- tetragonal Mn-Ru-Sn compound Mn3RuSn8 in P422, No. 89: PBEsol energy of mixing from MnSn2 and RuSn2 in the I4/mcm structure -11.66 meV/atom, Poisson's ratio (Hill average) 0.222, longitudinal speed of sound in a polycrystal 4.594 km/s, transverse speed of sound in a polycrystal 2.745 km/s, elastic Debye temperature 339.2 K